Computed values

formula & symmetry & method & result \\
\hline
lithium nickel molybdenum chloride LiNiMoCl6 & P222_1, #17 & r2SCAN+U+rVV10 & maximum local moment m_max 2.05 Bohr magnetons; μ0M 0.00 T \\
cesium nickel iron oxide Cs2NiFeO4 & I-4, #82 & r2SCAN+U & maximum local moment m_max 3.61 Bohr magnetons; μ0M 0.16 T; energy by which FM order is favored over the best competing order -423.3 meV per magnetic atom \\
cesium vanadium fluoride CsV2F6 & Imma, #74 & r2SCAN meta-GGA & maximum local moment m_max 1.94 Bohr magnetons; μ0M 0.41 T; magnitude of the spin polarization at the Fermi level 100 % \\
calcium superoxide (Ca(O2)2) & P4_2/n, #86 & r2SCAN meta-GGA & maximum local moment m_max 0.33 Bohr magnetons; μ0M 0.34 T; energy by which FM order is favored over the best competing order 1.4 meV per magnetic atom \\